*CH3N(CH2)CH3 → *CH3N(CH2)CH2 + *H on the Al/Rh-terminated RhAl(110) facet was studied in RPBE//rev-vdW-DF2, where its activation energy (E_a) relative to the adsorbed reactant state equals 0.89 eV.
Within r2SCAN+rVV10//rev-vdW-DF2, the dissociation step *CH3C(N)NCH(CH)CH2 → *CH3C(N)N + *CH2CHCH on the (110) facet of CoAl terminated by both Al and Co (remark: the same calculation in rev-vdW-DF2 missed its lab check; the slab's lower magnetic state isn't used) is found to have an activation energy (E_a) relative to the adsorbed reactant state of 0.66 eV.
Within optB88-vdW//rev-vdW-DF2, decomposition of adsorbed Si(CH3)3 to adsorbed Si(CH3)2 and adsorbed CH3 on the Ir(111) surface (remark: the same calculation in rev-vdW-DF2 missed its lab check) is found to have an activation energy (E_a) relative to the adsorbed reactant state of 0.39 eV.
the surface reaction Al(CH3)2Cl2_ads → Al(CH3)Cl2_ads + CH3_ads at the Al-terminated (001) surface of θ-CuAl2 was studied in optB88-vdW//rev-vdW-DF2 (remark: the same calculation in rev-vdW-DF2 missed its lab check), where its activation energy (E_a) relative to the adsorbed reactant state equals 0.64 eV.
the loss of one I atom from adsorbed MoO2I to the Mo(321) surface, leaving MoO2* and I* was studied in r2SCAN+rVV10//rev-vdW-DF2 (remark: the same calculation in rev-vdW-DF2 missed its lab check), where its activation energy (E_a) relative to the adsorbed reactant state equals 0.10 eV.
Within optB88-vdW//rev-vdW-DF2, cyclo[CH(SiCl3)CHCHCHCH]* decomposition to (Cp)* and SiCl3* over Si-terminated TiSi(210) (indexed with b < c < a) (remark: the same calculation in rev-vdW-DF2 missed its lab check) is found to have an activation energy (E_a) relative to the adsorbed reactant state of 0.73 eV and an apparent activation barrier, referenced to the gas-phase reactant of -0.40 eV.
*(CH3)2NNH2 → *CH3N(CH3)NH + *H on the N/Ti-terminated TiN(100) facet was studied in optB88-vdW//rev-vdW-DF2 (remark: the same calculation in rev-vdW-DF2 missed its lab check), where its activation energy (E_a) relative to the adsorbed reactant state equals 0.72 eV and its apparent activation barrier, referenced to the gas-phase reactant equals -0.53 eV.
the elementary step Ti(N(CH3)2)Cl2* → TiCl2* + N(CH3)2* over γ-TiAl(110) with Al termination was studied in r2SCAN+rVV10//rev-vdW-DF2 (remark: the same calculation in rev-vdW-DF2 missed its lab check; the energy of spin polarization is rev-vdW-DF2's; the slab's lower magnetic state isn't used), where its activation energy (E_a) relative to the adsorbed reactant state equals 1.08 eV.
the reaction Rh(acac)* → Rh* + acac* on Si-terminated MnP-type RhSi(011) (axes b < a < c) (acac: acetylacetonate) was studied in rev-vdW-DF2 (remark: this method missed its lab check; the saddle is mainly another motion than the bond's breaking), where its activation energy (E_a) relative to the adsorbed reactant state equals 1.26 eV.
Within rev-vdW-DF2, the reaction Mo(Cp)* → Mo(cyclo[CCHCHCHCH])* + H* on Si-terminated Mo3Si(110) (remark: this method missed its lab check) is found to have an activation energy (E_a) relative to the adsorbed reactant state of 1.63 eV.
*SiClF → *SiCl + *F on the Ni/Si-terminated NiSi(111) facet was studied in RPBE//rev-vdW-DF2 (remark: the surface itself rearranges), where its activation energy (E_a) relative to the adsorbed reactant state equals 0.59 eV.
the MoSi2(110) surface step CH3CH(a) → CH2CH(a) + H(a) (tetragonal phase, Mo/Si-terminated) was studied in RPBE//rev-vdW-DF2, where its activation energy (E_a) relative to the adsorbed reactant state equals 0.66 eV.
decomposition of adsorbed CH2CCH2 to adsorbed CH2C and adsorbed CH2 on the Cu(111) surface was studied in rev-vdW-DF2 (remark: this method missed its lab check), where its activation energy (E_a) relative to the adsorbed reactant state equals 1.29 eV and its apparent activation barrier, referenced to the gas-phase reactant equals 0.66 eV.
Within optB88-vdW//rev-vdW-DF2, SiCl2OC(CH3)(CHC(CH3)(O))_ad → acac_ad + SiCl2_ad on CoSi2(111) (Si termination) (acac: acetylacetonate) (remark: the same calculation in rev-vdW-DF2 missed its lab check) is found to have an activation energy (E_a) relative to the adsorbed reactant state of 0.49 eV.
the reaction Rh(acac)(CO)2* → Rh(acac)(CO)* + CO* on Rh(111) precovered with 3.8 NH per nm² (1.57 nm² cell, acac: acetylacetonate) was studied in RPBE//rev-vdW-DF2, where its activation energy (E_a) relative to the adsorbed reactant state equals 0.37 eV, its apparent activation barrier, referenced to the gas-phase reactant equals 0.13 eV and its ΔE_TS relative to the clean surface (gas-phase reference for both) equals 0.57 eV.
Within optB88-vdW//rev-vdW-DF2, the reaction CH2OH* → CHOH* + H* on Al-terminated Al3Ta(110) (remark: the same calculation in rev-vdW-DF2 missed its lab check) is found to have an activation energy (E_a) relative to the adsorbed reactant state of 1.64 eV.
Within optB88-vdW//rev-vdW-DF2, the loss of one H atom from adsorbed CCHCHCHC to the Ru(10-15) surface, leaving CCHCHCC* and H* (remark: the same calculation in rev-vdW-DF2 missed its lab check) is found to have an activation energy (E_a) relative to the adsorbed reactant state of 0.94 eV.
Within r2SCAN+rVV10//rev-vdW-DF2, the reaction Sc(Me-amd)3* → Sc(Me-amd)2* + Me-amd* on Al/Sc-terminated Al3Sc(111) (Me-amd: N,N'-dimethylacetamidinate) (remark: the same calculation in rev-vdW-DF2 missed its lab check) is found to have an activation energy (E_a) relative to the adsorbed reactant state of 0.21 eV and an apparent activation barrier, referenced to the gas-phase reactant of -2.53 eV.
the reaction AlH3(N(CH3)3)* → AlH2(N(CH3)3)* + H* on Al/Ni-terminated NiAl(110) precovered with 22.4 Ni per nm² (slab cell with a surface area of 0.94 nm²) was studied in r2SCAN+rVV10//rev-vdW-DF2 (remark: the same calculation in rev-vdW-DF2 missed its lab check on clean surfaces' barriers; a bond is so stretched that an adsorbate may be little more than its pieces; may include the slab's own magnetism; an adsorbed state may be short-lived; it may split as it lands), where its activation energy (E_a) relative to the adsorbed reactant state equals 0.03 eV.
Si2H6* dissociation to 2 SiH3* on the Si termination of NbSi2(10-12) was studied in optB88-vdW//rev-vdW-DF2 (remark: the same calculation in rev-vdW-DF2 missed its lab check; it probably has a faster way to split; the saddle is mainly another motion than the bond's breaking), where its activation energy (E_a) relative to the adsorbed reactant state equals 0.29 eV and its apparent activation barrier, referenced to the gas-phase reactant equals -0.53 eV.
the loss of one H atom from adsorbed CH3CHO to the W(110) surface, leaving CH3CO* and H* was studied in RPBE//rev-vdW-DF2, where its activation energy (E_a) relative to the adsorbed reactant state equals 0.25 eV and its apparent activation barrier, referenced to the gas-phase reactant equals -0.98 eV.
transfer of one H atom from adsorbed cyclo[C(CHCH2)CHCHCHCH] to the surface, giving cyclo[C(CHCH)CHCHCHCH]*, on the aluminum-terminated (100) facet of RuAl was studied in RPBE//rev-vdW-DF2, where its activation energy (E_a) relative to the adsorbed reactant state equals 1.48 eV.
Within r2SCAN+rVV10//rev-vdW-DF2, the reaction SiFI2* → SiI2* + F* on Si-terminated C49-TiSi2(021) (axes a < c < b) (remark: the same calculation in rev-vdW-DF2 missed its lab check; the surface itself rearranges; only an estimate, as no saddle converged) is found to have an activation energy (E_a) relative to the adsorbed reactant state of 0.73 eV.
Within optB88-vdW//rev-vdW-DF2, the reaction SiH2Cl2* → SiHCl2* + H* on Si-terminated ZrSi2(021) (axes c < a < b) (remark: the same calculation in rev-vdW-DF2 missed its lab check) is found to have an activation energy (E_a) relative to the adsorbed reactant state of 0.14 eV and an apparent activation barrier, referenced to the gas-phase reactant of -0.37 eV.
Within optB88-vdW//rev-vdW-DF2, surface decomposition of SiH3F* to SiH2F* + H* on the Si termination of tetragonal-phase WSi2(112) (remark: the same calculation in rev-vdW-DF2 missed its lab check) is found to have an activation energy (E_a) relative to the adsorbed reactant state of 0.35 eV and an apparent activation barrier, referenced to the gas-phase reactant of 0.03 eV.
Within optB88-vdW//rev-vdW-DF2, the loss of one H atom from adsorbed CH3N(C)CH2CNCH2 to the Co(0001) surface, leaving CH3N(C)CH2CNCH* and H* (remark: the same calculation in rev-vdW-DF2 missed its lab check) is found to have an activation energy (E_a) relative to the adsorbed reactant state of 0.66 eV.
Within optB88-vdW//rev-vdW-DF2, the SiHF3* → SiHF2* + F* step on the Si-terminated IrSi(011) slab (axes b < a < c) (remark: the same calculation in rev-vdW-DF2 missed its lab check; the path may rise further; only an estimate, as no saddle converged; further bonds break past the saddle) is found to have an activation energy (E_a) relative to the adsorbed reactant state of 0.15 eV and an apparent activation barrier, referenced to the gas-phase reactant of -0.16 eV.